DFT results

We ran rev-vdW-DF2 on the band of the antisymmetric Si-O stretch of O bonded to two Si (one mode per cell) at the reacting site after the step O-SiMe3* + Si2Cl6 → O-Si(SiCl3)Cl2* + SiMe3Cl (earlier: SiMe3(NMe2) binds at O-H and loses NMe2 as HNMe2; SiCl3 = trichlorosilyl) on alpha-cristobalite SiO2 (101) surface carrying 4.9 × 10¹⁴ single silanols/cm² (1.6 nm² cell) (remark: such values missed their lab check in r2SCAN+rVV10; the product may have lower forms) and found that its harmonic wavenumber is 1073 cm-1.
We ran rev-vdW-DF2 on the band of the C-H stretch of CH2 bonded to two Mo and N (the lower in wavenumber of 2 such; one mode per cell) at the reacting site after the step NMe2* → MeN=CH2* + H* (earlier: NMe2 is adsorbed alone) on clean Mo(110) (1.1 nm² cell) (remark: such values missed their lab check in r2SCAN+rVV10; the product may have lower forms) and found that its harmonic wavenumber is 2302 cm-1.
When the band of the antisymmetric W-C stretch of C bonded to O and W (one mode per cell) at the reacting site before the step W(CO)5* → W(CO)4* + CO* (earlier: W(CO)6 dissociates at its bond to CO) on clean Ru(0001) (1.0 nm² cell) is calculated with PBEsol (remark: such values missed their lab check in r2SCAN+rVV10), the harmonic wavenumber is 420 cm-1.
When the band of the antisymmetric deformation of CH3 bonded to C (4 modes per cell) at the reacting site after the step O-H* + AlEt3 → O-AlEt2* + C2H6 on hydroxylated m-HfO2(-111) (2.3 terminal OH and 2.3 μ-OH per nm²) (1.3 nm² cell) is calculated with r²SCAN+rVV10 (remark: such values missed their lab check in r2SCAN+rVV10; the product may have lower forms), the harmonic wavenumber (intensity-weighted mean) is 1483 cm-1 and the harmonic wavenumber with D in place of H is 1070 cm-1.
We ran RPBE at r²SCAN's lattice on B on Ga's site next to interstitial Ga in wurtzite GaN [P63mc] (charge 0, Cs symmetry, local vibrational mode: the highest of 4, mainly a stretch of N-B) and found that its harmonic wavenumber is 1531 cm-1.
We ran PBEsol on the band of the Ge-Si stretch of Si bonded to three Cl and Ge (mixed with the symmetric Si-Cl stretch of Cl bonded to Si; skeletal bend at Si bonded to three Cl and Ge; one mode per cell) at the reacting site after the step SiCl2(g) + Cl* → SiCl3* (at a surface Ge atom next to Si) on Cl-covered Si(001)-2×1 (2.4 nm² cell) (remark: the product may have lower forms) and found that its harmonic wavenumber is 312 cm-1.
We ran PBEsol at r²SCAN's lattice on the vacancy–H complex (V_{N}–H_{i}) in AlN (charge -2, Cs symmetry, local vibrational mode: the 3rd highest of 3) and found that its harmonic wavenumber is 1131 cm-1.
We ran RPBE at r²SCAN's lattice on the Hf–O complex (Hf_{Al}–O_{i}) in corundum (Al2O3) (charge -1, C1 symmetry, local vibrational mode: the highest of 3) (remark: its lab check passed, but had no case like this) and found that its harmonic wavenumber (80-site cell, one k-point) is 973 cm-1.
When the band of the skeletal bend at CH bonded to two C and Ru (mixed with the antisymmetric Ru-C stretch of CH bonded to two C and Ru; one mode per cell) at the reacting site after the step N-H* + Ru(EtCp)(dmpd) → N-Ru(EtCp)* + Hdmpd (dmpd = 2,4-dimethylpentadienyl) on β-phase Si3N4 (0001) surface with areal densities of 6.0 NH2/nm² and 6.0 NH/nm² (1.5 nm² cell) is calculated with rev-vdW-DF2 (remark: such values missed their lab check in r2SCAN+rVV10; the product may have lower forms), the harmonic wavenumber is 556 cm-1.
We ran r²SCAN+rVV10 on the band of the rock of CH3 bonded to Al (the 2nd highest in wavenumber of 4 such; one mode per cell) at the reacting site before the step AlMe2* → AlMe* + Me* (earlier: AlMe3 monomer dissociates at its bond to Me) on bare amorphous InGaZnO4 (1.2 nm² cell) (remark: such values missed their lab check in r2SCAN+rVV10; one small patch, and a learned potential made the glass) and found that its harmonic wavenumber is 680 cm-1 and its harmonic wavenumber with D in place of H is 563 cm-1.
We ran r²SCAN+rVV10 on the band of the bend of SiH bonded to two Ge and Si (2 modes per cell) at the reacting site after the step AsH3(g) → AsH2* + H* (at the two atoms of one dimer (bare Si and bare Si)) on clean Si0.25Ge0.75(001)-2×1 (2.5 nm² cell) (remark: the product may have lower forms) and found that its harmonic wavenumber (intensity-weighted mean) is 613 cm-1 and its harmonic wavenumber with D in place of H is 463 cm-1.